First-principles data

K2CdZnBi2 (space group P-6m2) by r2SCAN meta-GGA (remark: doubtful) => Voigt–Reuss–Hill shear modulus 13.55 GPa, polycrystalline Young's modulus (Hill) 33.51 GPa, elastic tensor component C11 63.56 GPa, elastic tensor component C12 27.35 GPa, elastic tensor component C13 6.17 GPa, elastic tensor component C33 21.15 GPa
HfTiSe2Te2 (space group P3m1) by r2SCAN+rVV10 => crystallographic density D_x 6.665 g cm⁻³, mean nearest-neighbor separation 2.681 angstrom, a-axis length 3.767 angstrom, lattice constant c 12.97 angstrom, ⟨d⟩ from the Ti site to its 6 NNs 2.682 angstrom
TaNbCN (space group Pm), +1.5% uniaxial strain along [100] by DFT (PBE) => volume 13.8 Å³/atom
rutile titanium(IV) oxide by DFT-LDA => calculated energy gap 1.81 eV; vs observed: band gap 3.1 eV (rutile, nominal reported gap)
TiNbCo6 (space group P4/mmm), +1% uniaxial strain along [001] by DFT (PBEsol) => D(E) averaged from about 0.2 eV below to about 0.2 eV above E_F 1.113 states/eV per atom, total energy per atom referenced to zero strain 0.699 meV/atom, uniaxial stress σ (positive in tension) 2.215 GPa
CoTi (space group Pm-3m) by DFT (PBEsol) => D(E) averaged from about 0.2 eV below to about 0.2 eV above E_F 1.088 states/eV per atom, mean Fermi velocity ⟨v_F⟩ 3.242 10⁵ m/s, DOS spin polarization near E_F 13.28 %, maximum local spin moment 0.720 Bohr magnetons
Y2Ti2O5S2 (space group I4/mmm) by DFT (PBEsol) => lowest zone-center optical phonon frequency (negative if imaginary) 73.33 cm-1
Ca3ZrCAs2 (space group P-6m2) by MACE-MPA-0 (machine-learned potential) => lowest zone-center optical phonon frequency (negative if imaginary) 55.84 cm-1